DFT results

Q: What does r2SCAN meta-GGA give for interstitial H near the a-Al2O3/a-In3GaZn2O8 interface (d = 5.8 Å from interface 1 into a-Al2O3, bonding: 1 O (q = +1), 2 Al (q = -1)) (remark: one site in one model; a metastable level in HSE06; its depth differs with its charge; the same calculation in HSE06 missed its lab check)?
A: The thermodynamic charge-state transition energy (0/-1) measured from the valence band top of amorphous In3GaZn2O8 is 1.10 eV.

Q: What does B2GP-PLYP-D3(BJ)//ωB97X-D3(BJ) give for ion-pair production in the gas phase (e + C3F3 → CF2⁺ + C2F⁻ + e) (parent molecule: trifluoropropargyl radical) (remark: not checked against measurements)?
A: The thermochemical onset at 0 K is 12.13 eV.

Q: What does ωB97M-V/SMD//B3LYP-D4 with no outer waters give for the aqueous conversion of [Y(HO2)2(H2O)5]⁺ (distorted tricapped trigonal prismatic, singlet, ligand bound by 2 O and 2 OH, protonated at coordinated O ×2) to [Y(HO2)2(H2O)4]⁺ (dodecahedral, singlet, ligand bound by 2 O and 2 OH, protonated at coordinated O ×2) (balanced by liquid water; ligand, in any protonation state: peroxide) (remark: not checked against measurements)?
A: The ΔG°(25 °C) is -11.3 kJ mol⁻¹.

Q: What does harmonic transition-state theory on rev-vdW-DF2 give for AlBrI(ads) → AlI(ads) + Br(ads) on Al3Sc(111) with mixed Al/Sc termination (remark: this method missed its lab check on barriers)?
A: The base-10 logarithm of the forward reaction rate constant in s⁻¹ at 200 °C is 10.8, the base-10 logarithm of the forward reaction rate constant in s⁻¹ at 300 °C is 11.1, the base-10 logarithm of the forward reaction rate constant in s⁻¹ at 400 °C is 11.3 and the log10(k_rev/s⁻¹) at 300 °C, per site at unit coverages is 10.1.

Q: What does RPBE give for the PH3 + bare TiN(111) (Ti-terminated) system (molecular adsorption, coverage 1.08 nm⁻²) (remark: the slab's magnetism is unchecked; at best metastable, as a reacted form is lower in r2SCAN+rVV10)?
A: The shortest adsorbate–surface H–Ti distance is 1.81 Å.

Q: What does ωB97M-V//ωB97X-D3(BJ) give for the gas-phase dissociation MnCl(CO)3 → MnCl(CO)2 + CO (remark: not checked against measurements)?
A: The dissociation energy at 0 K is 0.58 eV.

Q: What does DD-PBE0 on HSE06 geometries give for the Al–F complex (Al(Si)–F(i)) in low quartz (O2Si) (charge -1, spin 1/2, about C1 symmetry, nucleus: Si with 4 O at 1.63 to 1.70 Å and 1 F at 1.75 Å, 1.7 Å from the atom with the most spin)?
A: The Voronoi spin population of the atom is -0.015 electrons.

Q: What does r2SCAN on PBEsol geometries give for interstitial F at the ⟨100⟩ edge dislocation in Mo (space group Im-3m) (Burgers vector ⟨100⟩, line along ⟨011⟩, glide plane (011), one defect per 8.9 Å of line) (remark: this method missed its lab check in other metals)?
A: The dislocation binding energy E_b (E_b > 0 means attraction) is 4.13 eV.

Q: What does optB88-vdW//rev-vdW-DF2 give for AlH(CH3) adsorbed on the Al/Ni-terminated NiAl(110) surface (remark: the same calculation in rev-vdW-DF2 missed its lab check)?
A: The E_f relative to Al(s) and CH4(g) is -0.54 eV.

Task: estimate the r2SCAN+rVV10 result for monoclinic (P21/c) Hf0.5Zr0.5O2 with Mg on 3.12% of the cation sites and compensating vacancies on 1.56% of the O sites (clamped to the polar phase's (001) plane at +3% biaxial strain, in its own lowest orientation, one quasi-random Zr16Hf15MgO63 cell).
Answer: ECN(O) 3.4 and mean interatomic distance from O to its bonded neighbors 2.138 Å

Q: What does r2SCAN on r2SCAN+rVV10 geometries give for a surface Al atom (bonded to 3 O, and to C of the adsorbate; 0.4 Å above the adsorbate-free surface's top heavy atom) beside intact adsorbed ZrCp(NMe2)3 on Al2O3(0001) (α phase, clean surface) (areal coverage of 0.73 per square nanometer) (remark: partly dissociated, with a bond stretched by over 18%; at best metastable, as a reacted form is lower)?
A: The Al Bader charge (ground state) is 2.45 e and the Bader charge of Al with the core hole (hole charge included) is 2.77 e.

Q: What does r2SCAN on r2SCAN+rVV10 geometries give for a C atom (bonded to 2 O and C, and to Ru of the surface) of intact adsorbed CF3COOH on bare Ru(0001) (coverage 0.99 per nm²)?
A: The C Bader charge (ground state) is 0.94 e, the Bader charge of C with the core hole (hole charge included) is 0.04 e and the Bader electrons gained by the adsorbate upon core-hole creation (overestimates the charge transfer) is 0.76.

Q: What does PBEsol (partly with r2SCAN force constants) + T-matrix and Boltzmann transport give for a H interstitial defect (H(i)) in 4H-CSi (4H phase, 1 × 10^20 cm^-3 of defects with charge -1, ignoring scattering by free carriers, mean over crystal directions) (remark: the same calculation in r2SCAN missed its lab check on dopants that give free carriers; the defect's scattering is probably a little low)?
A: The k_L (T = 300 K, boundary scattering length 20 nm) is 26.6 W/(m·K), the k_L (T = 300 K, boundary scattering length 100 nm) is 62.7 W/(m·K) and the k_L (T = 300 K, boundary scattering length 1000 nm) is 136 W/(m·K).

Q: What does TASK on r2SCAN+rVV10 geometries give for the 2H polytype of MoS2 (P63/mmc) with arsenic replacing 6.25% of the sulfur (2.3×10²¹ dopant atoms per cm³) (bulk layered compound, periodic impurities in the neutral charge state, lattice vectors from r2SCAN+rVV10 before doping, SOC off) (remark: the same calculation in HSE06 missed its lab check; the band edge that is followed isn't the host's outermost in this method)?
A: The calculated ΔE_g on doping (host-like band edges) is -0.218 eV.

Q: What does LAK give for Cu4Ge2Zr3 (space group P-62m) (geometry optimized at the r²SCAN level)?
A: The ballistic conductance per unit area across the (0001) plane is 0.209 ×10¹⁵ S/m², the ballistic conductance per unit area across the (10-10) plane is 0.224 ×10¹⁵ S/m², the ballistic conductance per unit area across the (11-20) plane is 0.222 ×10¹⁵ S/m² and the ballistic conductance per unit area across the (10-11) plane is 0.233 ×10¹⁵ S/m².

Task: estimate the scalar-relativistic LDA result for a pair of neutral Ar and Mo atoms in vacuum (lowest electronic state found, classical scattering, repulsive part of the potential, vs. center-of-mass energy) (remark: not checked against measurements).
Answer: cross section for momentum transfer at an energy of 100 eV 4.02 Å², cross section for momentum transfer at an energy of 300 eV 2.43 Å², cross section for momentum transfer at an energy of 1000 eV 1.25 Å² and cross section for momentum transfer at an energy of 3000 eV 0.603 Å²

Q: What does RPBE//rev-vdW-DF2 give for SiF2 on Si-terminated CoSi2(111) (remark: the same calculation in rev-vdW-DF2 missed its lab check)?
A: The chemisorption or physisorption energy (negative if bound) is -1.59 eV and the formation energy relative to HF(g), SiH4(g) and H2(g) is -2.48 eV.

Task: estimate the HISS result for an O vacancy with added N near the interface of SiO2 on Si3N4 (in the amorphous Si3N4, 0.2 Å away from interface 1) (remark: one site in one model; shallow levels aren't counted).
Answer: stable charge state at the a-Si3N4 VBM 0.00 e and stable defect charge for the Fermi level at the bottom of the conduction band of amorphous Si3N4 -1 e

Task: estimate the r2SCAN meta-GGA result for polar orthorhombic (Pca21) Hf0.5Zr0.5O2 with La on 18.8% of the cation sites and compensating vacancies on 4.69% of the O sites (stress-free, one quasi-random Hf13Zr13La6O61 cell, single domain, axis 1 the long one and 3 along the polarization as counted from fluorite) (remark: not checked against measurements; the polar phase is strongly distorted; functionals disagree widely).
Answer: e33 -0.55 C m⁻²

Q: What does r2SCAN ΔSCF on r2SCAN+rVV10 geometries give for an I atom (in H2ISi; bonded to Si, and to 3 Cu of the surface) of reacted SiH2I2 (split into H2ISi (on Cu) and I (on Cu)) on pristine Cu(111) (areal coverage of 1.14 per square nanometer) (remark: not checked against measurements; other products may be lower)?
A: The I 3d5/2 binding energy plus the adsorbate-free surface's work function minus the 3d5/2 binding energy of I bonded to Si in gaseous SiH2I2 is -1.97 eV, the initial-state I 3d5/2 chemical shift referenced to Si-bonded I in the free SiH2I2 molecule, after adding the surface's pre-adsorption work function is 1.09 eV and the final-state component ΔE_final of the I 3d5/2 shift from I bonded to Si in SiH2I2 gas, after addition of the work function of the surface without adsorbate is -3.06 eV.

Task: estimate the RPBE result for a Si dangling bond (backed by three Si, a centre of the Pb family) near the interface of SiO2 on Si0.75Ge0.25(110) strained to Si (0.9 Å into the Si0.75Ge0.25 from interface 1, total charge 0, reaction: Si• + HCl → Si-Cl + H) (remark: one path at one site in one model; the released atom ends up bonded, not free; not checked against measurements).
Answer: relative energy of the initial state (zero: separated neutral dangling bond and HCl gas molecule) 1.64 eV, transition-state energy, E_TS, with the bare neutral dangling bond and HCl in the gas phase as the energy zero 1.85 eV and reaction energy from isolated reactants to isolated products 1.33 eV

Task: estimate the TASK result for an O vacancy defect near the interface of an amorphous Al2O3 film with a β-Ga2O3(-201) substrate (distance to interface 2 = 0.7 Å, in a-Al2O3, nearest neighbors 2 × Al, 2 × Ga) (remark: one site in one model; a metastable level in HSE06; a lower structure may be missing; the same calculation in HSE06 missed its lab check).
Answer: (+2/+1) trap energy level above the β-Ga2O3 valence band (E_T − E_V) 3.29 eV

Q: What does PBE0-D3(BJ) give for the gas-phase reaction AlEt3(NH3) → AlEt3 + NH3 (remark: this method missed its lab check)?
A: The bond dissociation enthalpy at 298 K is 100.8 kJ mol⁻¹ and the reaction entropy change at 298 K, 1 bar is 142 J/(mol K).

Task: estimate the ωB97M-V//r2SCAN+rVV10 result for the etch reaction InF3(s) + HI(g) → InF2I(g) + HF(g) of bulk solid InF3 (space group R-3c) (remark: only r2SCAN+rVV10 has a lab check's verdict).
Answer: overall reaction energy per removed atom 2.45 eV

Q: What does ωB97M-V/SMD//B3LYP-D4 give for the aqueous Si(OSiH3)2F-OSiH3 + HF + H3O⁺ reaction (Si–O cleavage, SiO2 cluster model) (explicit solvation by 3 extra waters, 1 molar etchant in preassociated form, associative channel) (remark: this method missed its lab check)?
A: The electronic energy change on forming the reactant complex from the isolated reactants is -40.2 kJ mol⁻¹, the ΔE_elec of TS1 (Si–F formation, H transfer) vs. separated reactants is -18.5 kJ mol⁻¹, the electronic energy of INT1 (adduct) relative to the isolated reactants is -33.7 kJ mol⁻¹, the electronic energy of TS2 (H transfer) relative to the separated reactants is -21.3 kJ mol⁻¹, the relative electronic energy of the second intermediate (adduct, separated reactants set to zero) is -30.1 kJ mol⁻¹ and the TS3 electronic energy (Si-O bond breaks, vs. free reactants) is -26.1 kJ mol⁻¹.

Task: estimate the B2GP-PLYP-D3(BJ)//ωB97X-D3(BJ) result for electron ionization of gaseous RuBr(CO)3 with neutral loss of RuBr(CO)2 to leave CO⁺ and 2 free electrons (remark: not checked against measurements).
Answer: thermochemical onset at 0 K 15.33 eV

Task: estimate the transition-state theory on r2SCAN-D4//PBE0-D3(BJ) result for the gas-phase reaction Pb(OEt)2 → PbH(OEt) + MeCHO (remark: not checked against measurements; the saddle lies below the separated products).
Answer: base-10 logarithm of the high-pressure limiting rate constant (in s⁻¹) at 200 °C 1.8, base-10 logarithm of the high-pressure limiting rate constant (in s⁻¹) at 300 °C 3.8 and base-10 logarithm of the high-pressure limiting rate constant (in s⁻¹) at 400 °C 5.3

Q: What does HSE06 hybrid DFT give for missing O atom with H added, near the boundary of amorphous HfO2 on amorphous InGaZn4O7 (in the amorphous HfO2, 5.4 Å away from interface 1) (remark: one site in one model; shallow levels aren't counted; the passivant doesn't stay bonded at the defect; the defect moves or rebonds away from this site)?
A: The thermodynamically stable charge state for all Fermi levels in the gap of amorphous InGaZn4O7 is 3 e.

Task: estimate the ωB97M-V//ωB97X-D3(BJ) result for loss of Cl⁻ from gaseous SnCl(OH)⁻ to give Sn(OH) (remark: not checked against measurements).
Answer: 0 K dissociation energy 1.62 eV

Q: What does ωB97M-V//ωB97X-D3(BJ) give for loss of neutral TiCl3 on electron ionization of gaseous TiCl3(NSi2H6) to leave a rearranged NSi2H6⁺ cation and 2 free electrons (remark: not checked against measurements)?
A: The thermochemical onset at 0 K is 9.29 eV.

Task: estimate the ωB97X-D3(BJ) result for gaseous MoF3Cl⁺ (doublet, cation of: chlorotrifluoromolybdenum).
Answer: ∠(F–Mo–F)_max 125 degrees

Task: estimate the CCSD(T)//ωB97X-D3(BJ) result for the gas-phase dissociative electron attachment e⁻ + SnH2Cl2 → SnHCl2⁻ + H (remark: not checked against measurements).
Answer: thermochemical onset at 0 K -0.21 eV